Calculated properties

Task: estimate the r2SCAN+rVV10 result for polar orthorhombic (Pca21) Hf0.5Zr0.5O2 with Ce on 6.25% of the cation sites (coherently strained (111) film, +1% biaxial, disorder represented by one Hf15Zr15Ce2O64 quasirandom cell, single ferroelectric domain, 1-axis long, 3-axis parallel to the fluorite-referenced polarization) (remark: not checked against measurements).
Answer: effective d33 of a film clamped by its substrate, along the film normal -2.22 pm/V

Q: What does DFT (PBEsol) give for polar orthorhombic (Pca21) ZrO2 with Ti on 6.25% of the cation sites (coherently strained (001) film, -3% biaxial, disorder represented by one Zr30Ti2O64 quasirandom cell, single ferroelectric domain, 1-axis long, 3-axis parallel to the fluorite-referenced polarization) (remark: not checked against measurements; functionals disagree widely)?
A: The effective d33 of a film clamped by its substrate, along the film normal is -1.09 pm/V.

Q: What does DFT-LDA give for Ca/Ti co-substituted wurtzite GaN with cation-site fractions of 8.33% Ca and 8.33% Ti ((0001)-oriented film at -2% biaxial strain, single Ga40Ca4Ti4N48 special quasirandom structure, monodomain) (remark: the same calculation in r2SCAN+rVV10 missed its lab check)?
A: The effective d33 of a film clamped by its substrate, along the film normal is 2.55 pm/V.

Q: What does DFT (PBEsol) give for w-AlN ((0001) film, -2% biaxial strain, single-domain) (remark: not checked against measurements)?
A: The effective d33 of a film clamped by its substrate, along the film normal is 3.00 pm/V.

Task: estimate the r2SCAN meta-GGA result for polar orthorhombic (Pca21) HfO2 with Ce on 12.5% of the cation sites (coherently strained (111) film, 0% biaxial, disorder represented by one Hf28Ce4O64 quasirandom cell, single ferroelectric domain, 1-axis long, 3-axis parallel to the fluorite-referenced polarization) (remark: not checked against measurements).
Answer: effective d33 of a film clamped by its substrate, along the film normal -2.55 pm/V

Task: estimate the r2SCAN+rVV10 result for wurtzite Al0.75Sc0.25N with zirconium substituted on 6.25% of cation sites and a compensating cation-vacancy concentration of 2.08% of cation sites ((0001)-oriented film at +3% biaxial strain, single Al32Sc12Zr3N48 special quasirandom structure, monodomain) (remark: this method missed its lab check; functionals disagree widely).
Answer: effective d33 of a film clamped by its substrate, along the film normal 230.67 pm/V

Task: estimate the r2SCAN meta-GGA result for w-GaN ((0001) film, 0% biaxial strain, single-domain) (remark: not checked against measurements).
Answer: effective d33 of a film clamped by its substrate, along the film normal 1.82 pm/V

Q: What does DFT (PBEsol) give for wz-AlN with a cation-site Lu concentration of 33.3% ((0001)-oriented film at +1% biaxial strain, single Al32Lu16N48 special quasirandom structure, monodomain) (remark: the same calculation in r2SCAN+rVV10 missed its lab check)?
A: The effective d33 of a film clamped by its substrate, along the film normal is 13.38 pm/V.

Task: estimate the r2SCAN+rVV10 result for polar orthorhombic Hf0.5Zr0.5O2 containing Si on 6.25% of cation sites and uncompensated V_O on 1.56% of O sites (unstressed, one Hf15Zr15Si2O63 special quasi-random structure, single-domain, long axis labelled 1, positive 3 along the polarization relative to the fluorite parent phase) (remark: not checked against measurements).
Answer: film piezoelectric modulus d33,f under substrate clamping, along c -4.74 pm/V

Q: What does r2SCAN meta-GGA give for Mg-doped polar orthorhombic HfO2 (Pca2₁) with Mg on 6.25% of cation sites and charge-compensating vacancies on 3.12% of O sites (coherently strained (001) film, +2% biaxial, disorder represented by one Hf30Mg2O62 quasirandom cell, single ferroelectric domain, 1-axis long, 3-axis parallel to the fluorite-referenced polarization) (remark: not checked against measurements)?
A: The effective d33 of a film clamped by its substrate, along the film normal is -3.78 pm/V.

Q: What does r2SCAN+rVV10 give for wurtzite GaN with Y on 8.33% of the cation sites ((0001) film at +3% biaxial strain, one quasi-random Ga44Y4N48 cell, single domain) (remark: this method missed its lab check)?
A: The effective d33 of a film clamped by its substrate, along the film normal is 5.29 pm/V.

Task: estimate the DFT (PBEsol) result for Zn/Si co-substituted wurtzite GaN with cation-site fractions of 8.33% Zn and 8.33% Si ((0001)-oriented film at -2% biaxial strain, single Ga40Zn4Si4N48 special quasirandom structure, monodomain) (remark: the same calculation in r2SCAN+rVV10 missed its lab check).
Answer: effective d33 of a film clamped by its substrate, along the film normal 1.19 pm/V

Task: estimate the DFT (PBEsol) result for silicon-doped Pca2_1 HfO2 (6.25% of cation sites) with the dopants filling neighbouring cation planes perpendicular to the polar c axis successively (no applied stress, Hf30Si2O64 model cell, single-domain crystal, axis convention: 1 the longest axis, 3 parallel to P on the fluorite-referenced branch) (remark: not checked against measurements).
Answer: film piezoelectric modulus d33,f under substrate clamping, along c -3.46 pm/V

Task: estimate the DFT (PBEsol) result for polar orthorhombic (Pca21) ZrO2 with Ti on 12.5% of the cation sites (unstressed, one Zr28Ti4O64 special quasi-random structure, single-domain, long axis labelled 1, positive 3 along the polarization relative to the fluorite parent phase) (remark: not checked against measurements).
Answer: film piezoelectric modulus d33,f under substrate clamping, along c -7.77 pm/V

Task: estimate the r2SCAN meta-GGA result for wz-GaN with a cation-site Y concentration of 16.7% ((0001)-oriented film at +1% biaxial strain, single Ga40Y8N48 special quasirandom structure, monodomain) (remark: the same calculation in r2SCAN+rVV10 missed its lab check).
Answer: effective d33 of a film clamped by its substrate, along the film normal 5.61 pm/V

Task: estimate the DFT (PBEsol) result for wz-GaN with a cation-site Sc concentration of 33.3% ((0001)-oriented film at +1% biaxial strain, single Ga32Sc16N48 special quasirandom structure, monodomain) (remark: the same calculation in r2SCAN+rVV10 missed its lab check).
Answer: effective d33 of a film clamped by its substrate, along the film normal 10.45 pm/V